Simulation summary

Task: estimate the r2SCAN on r2SCAN+rVV10 geometries result for a C atom (in C6H16HfN2; bonded to 2 H, N and C; one of 2 alike) of the adsorbed product of the step O-H* + O-Hf(NEtMe)3* → (O)2Hf(NEtMe)2* + HNEtMe (earlier: Hf(NEtMe)4 binds at O-H and loses NEtMe as HNEtMe) on α-cristobalite SiO2(101) with 4.9 single silanols per nm² (coverage 0.61 per nm²) (remark: the product may have lower forms).
Answer: Bader effective charge of carbon in the ground state 0.41 e, Bader charge on C in the core-hole state, including the charge of the hole -0.75 e, number of electrons gained by the adsorbate on core-hole formation from Bader analysis, which overestimates the charge transfer 0.11 and initial-state C 1s CLS range over like atoms (max − min) 0.16 eV